Calculated properties

YRuAl11 [C2/m], Lu substituting for Y, 1 in 4; HSE06; electronic DOS in a window of about ±0.4 eV centered on the Fermi energy 0.346 states/eV per atom
2H-gold, substitutional Zn atom, 1-in-36 replacement; LDA (VWN); electronic DOS in a window of about ±0.4 eV centered on the Fermi energy 0.321 states/eV per atom
Ge6Si3C [Cm]; HSE06; electronic DOS in a window of about ±0.4 eV centered on the Fermi energy 0.036 states/eV per atom
RuSn2 [I4/mcm], Y substituting for Ru, 1 in 8; PBEsol; electronic DOS in a window of about ±0.4 eV centered on the Fermi energy 0.583 states/eV per atom
MoCo$_4$Pt [F$\bar{4}$3m]; WC (remark: doubtful); electronic DOS in a window of about ±0.4 eV centered on the Fermi energy 1.481 states/eV per atom; spin polarization near the Fermi level -46.79 %; maximum local spin moment 1.212 Bohr magnetons
γ-titanium aluminide, Rh substituting for Ti, 1-in-16 replacement; PBEsol; electronic DOS in a window of about ±0.4 eV centered on the Fermi energy 0.884 states/eV per atom
In$_2$Ga$_2$N$_3$As [Cm], neutral In monovacancy (next to 2 N), periodic cell with 32 atoms; r2SCAN; electronic DOS in a window of about ±0.4 eV centered on the Fermi energy 0.069 states/eV per atom
BaPt$_4$Ge$_{12}$ [Im$\bar{3}$], Pd substituting for Pt, 1-in-8 replacement; HISS; electronic DOS in a window of about ±0.4 eV centered on the Fermi energy 0.394 states/eV per atom
PdCoO$_2$ delafossite; MGGAC; electronic DOS in a window of about ±0.4 eV centered on the Fermi energy 0.146 states/eV per atom
Sc$_4$Co$_3$Zn [P4/mmm], Al substituting for Zn, 1-in-4 replacement; r2SCAN; electronic DOS in a window of about ±0.4 eV centered on the Fermi energy 0.490 states/eV per atom; spin polarization near the Fermi level 16.30 %; maximum local spin moment 1.258 Bohr magnetons
triiron aluminide [Fm$\bar{3}$m], Ag substituting for Al, 1-in-8 replacement; r2SCAN; electronic DOS in a window of about ±0.4 eV centered on the Fermi energy 0.755 states/eV per atom; spin polarization near the Fermi level -56.32 %; net spin magnetic moment per cell 61.15 Bohr magnetons; maximum local spin moment 2.765 Bohr magnetons
Co$_3$Ag$_2$ [P3m1], Pd substituting for Ag (site 3 of 4), 25% Pd doping; HISS (remark: doubtful: the cell isn't fully relaxed); electronic DOS in a window of about ±0.4 eV centered on the Fermi energy 0.237 states/eV per atom; spin polarization near the Fermi level -3.42 %; net spin magnetic moment per cell 13.05 Bohr magnetons; maximum local spin moment 2.375 Bohr magnetons
Hf$_5$Zn [P4/mmm]; PBEsol; electronic DOS in a window of about ±0.4 eV centered on the Fermi energy 1.097 states/eV per atom
In2TeSe [R-3m], S substituting for Se, 1 in 7; optB88-vdW; electronic DOS in a window of about ±0.4 eV centered on the Fermi energy 0.480 states/eV per atom
TiNbMo6 [Amm2], neutral Mo vacancy (site 4 of 4), 32-atom cell; PBEsol; electronic DOS in a window of about ±0.4 eV centered on the Fermi energy 0.717 states/eV per atom
Ni6AuZn5 [P2/m], neutral Au-on-Ni antisite (next to 2 Au, 4 Ni and 6 Zn), 24-atom cell; r2SCAN; electronic DOS in a window of about ±0.4 eV centered on the Fermi energy 0.376 states/eV per atom
Sc$_4$ZnN$_3$ [P6$_3$/mmc]; PBEsol; electronic DOS in a window of about ±0.4 eV centered on the Fermi energy 0.406 states/eV per atom
AgInSeTe [R3m], As substituting for Te, 1 in 7; HISS; electronic DOS in a window of about ±0.4 eV centered on the Fermi energy 0.179 states/eV per atom
Ti$_2$AlC [R3m], Zr substituting for Ti (site 1 of 2), 1-in-14 replacement; LDA; electronic DOS in a window of about ±0.4 eV centered on the Fermi energy 0.464 states/eV per atom
V$_2$CuAl [P4/mmm], Ni substituting for Cu, 1-in-8 replacement; r2SCAN; electronic DOS in a window of about ±0.4 eV centered on the Fermi energy 0.828 states/eV per atom
LaFeO3 [Pnma], N substituting for O (5-fold site), 1 in 24; PBEsol; electronic DOS in a window of about ±0.4 eV centered on the Fermi energy 0.518 states/eV per atom; spin polarization near the Fermi level -59.75 %; net spin magnetic moment per cell 22.74 Bohr magnetons; maximum local spin moment 2.491 Bohr magnetons
Hf6FeSe2 [P31m], I substituting for Se, 1 in 6; vdW-DF2; electronic DOS in a window of about ±0.4 eV centered on the Fermi energy 0.716 states/eV per atom
Ba$_4$AgGe [C2/c], neutral C interstitial defect, periodic cell with 24 atoms; HSE06 (remark: doubtful: the average over energy may be far from the value at the Fermi level itself, and can even change the other way); electronic DOS in a window of about ±0.4 eV centered on the Fermi energy 0.696 states/eV per atom
Mg$_3$RuRh$_2$Sn$_3$ [P$\bar{6}$2m], neutral Sn-on-Mg antisite, periodic cell with 27 atoms; r2SCAN; electronic DOS in a window of about ±0.4 eV centered on the Fermi energy 0.411 states/eV per atom